Simulation summary

formula, symmetry, case, method, remark, result
NiZnAl4, Fddd, -, r2SCAN meta-GGA, -, a-axis lattice constant 8.173 Å; lattice constant b 8.203 Å; unit-cell parameter c 11.46 Å
GaRhTiV, "F-43m, no. 216", "(110) face, 8.6 Å film", MACE-MPA-0 (machine-learned potential), -, surface energy σ 1.83 J/m^2
Ge₆Sn, "R-3m, no. 166", "neutral Ge-on-Sn antisite defect (Ge_Sn), 42-atom cell, Ge-rich", MACE-MPA-0 (machine-learned potential), -, formation energy E_f 0.05 eV
BaCaMg, "I4mm, no. 107", -, r2SCAN meta-GGA, -, a-axis lattice constant 4.183 Å; unit-cell parameter c 14.50 Å
HfSnS4, C2/c, "sheet, 1 layer", r²SCAN+D3(BJ), -, effective mass of electrons 0.47 m0
VCo4Al5, P4/mmm, "(101) surface, 11.0 Å film", GGA-PBEsol, -, surface energy σ 2.89 J/m^2
AuLa₄Ru, "C2/c, no. 15", "(110) face, 13.9 Å film", vdW-DF2, -, workfunction 2.05 eV
Al₃Cu₇Ru₂, "P3m1, no. 156", -, r2SCAN meta-GGA, -, E_f -0.16 eV atom⁻¹
Ge₂NpPd₂, "I4/mmm, no. 139", "(100) face, 8.2 Å film", GGA-PBEsol, -, spin polarization P close to the Fermi level 66.22 %; largest local spin magnetic moment μ_spin 3.881 μ_B
F₆Hg₂TlW, "Immm, no. 71", "(010) face, 7.8 Å film", r²SCAN+SOC, -, computed energy band gap 0.00 eV
SSeSi, "P2₁/c, no. 14", -, rVV10, -, computed smallest direct gap 2.527 eV
L12 Co₃V, -, "Pt incorporated on the vanadium sublattice (Pt_V), 1 in 8", PET-OMat-S (machine-learned potential), -, substitution energy 1.39 eV
CuIn₂Pd₉, "P4/mmm, no. 123", -, GGA-PBEsol, -, DOS within ~0.4 eV of E_F 0.841 states/eV per atom
BaCaSb, "P4/nmm, no. 129", "neutral Ba-on-Ca antisite defect (Ba_Ca), 24-atom cell", r2SCAN meta-GGA, -, average outward movement of the atoms coordinating the defect site 0.076 Å; greatest distance moved by any host atom 0.174 Å
KLaS₄Si, "P2₁, no. 4", "Sr incorporated on the K sublattice (Sr_K), 1 in 4", r2SCAN meta-GGA, doubtful, net spin magnetization integrated over the cell 0.260 μ_B; largest local spin magnetic moment μ_spin 0.026 μ_B
AlC₂Zr₃ MAX phase, -, -, r²SCAN+D3(BJ)+SOC, -, DOS within ~0.4 eV of E_F 0.275 states/eV per atom
CrF₆Rb, "R-3, no. 148", -, r2SCAN meta-GGA, -, net spin moment 0.12 μ_B/atom
Fe₃Ni₅Pd₃Pt, "Pm, no. 6", "neutral Ni-on-Pd antisite defect (Ni_Pd) (next to 4 Fe, 3 Ni, 3 Pd and 2 Pt), 24-atom cell, from the pure elements", r2SCAN meta-GGA, -, formation energy E_f 0.05 eV
RhSiTi, -, "(100) film, about 12 Å thick", HSE06 hybrid DFT, -, computed energy band gap 0.00 eV
D019 Co₃Mo, -, "Hf incorporated on the Mo sublattice (Hf_Mo), 1 in 6", GGA-PBEsol, -, substitution energy -0.65 eV
ZrCuGa, P-6m2, -, DFT-LDA, doubtful: it includes the strain energy of another functional's geometry, E_f -0.47 eV atom⁻¹
HfZrRuRh, F-43m, "neutral Hf-on-Zr antisite, 32-atom cell, from the pure elements", GGA-PBEsol, -, formation energy E_f -0.19 eV
barium zinc oxysulfide, "P3m1, no. 156", "(11-20) face, 6.0 Å film", HSE06 hybrid DFT, -, computed smallest direct gap 3.579 eV
MoReS3Se, P2/m, "sheet, 1 layer", v2-sregTM, doubtful, workfunction 4.74 eV
Mn3Ge, Pm-3m, -, GGA-PBEsol, -, a-axis lattice constant 3.593 Å; theoretical density 8.504 g cm⁻³; mean NN distance 2.540 Å; min. internuclear distance 2.540 Å
MgBeGe2P4, C2, -, mBJ, -, median optical transition energy E_med 5.176 eV
CrNb₅, "Cmmm, no. 65", "Zr incorporated on the Nb sublattice (Zr_Nb) (site 2 of 3), 10% Zr", HSE06 hybrid DFT, -, DOS within ~0.4 eV of E_F 0.962 states/eV per atom
Al₃NbRh₂, "P4/mmm, no. 123", "Zn incorporated on the Al sublattice (Zn_Al) (8-fold site), 1 in 12", r²SCAN+SOC, -, DOS within ~0.4 eV of E_F 0.320 states/eV per atom
AgNbRb₂Se₄, "Fddd, no. 70", -, HSE06 hybrid DFT, -, computed energy band gap 2.63 eV
ordered Ba₀.₇₅Sr₀.₂₅, "C2/m, no. 12", "(100) face, 15.3 Å film", r²SCAN+D3(BJ)+SOC, doubtful: it includes the strain energy of another functional's geometry, surface energy σ 0.36 J/m^2
AlIn₃N₃P, "P3m1, no. 156", "(11-20) face, 3.5 Å film", HSE06 hybrid DFT, doubtful: it includes the strain energy of another functional's geometry, surface energy σ 0.50 J/m^2
Sc4Rh7Ge6, Im-3m, "Mg substituting for Sc, 1 in 8", r2SCAN meta-GGA, -, DOS within ~0.4 eV of E_F 0.392 states/eV per atom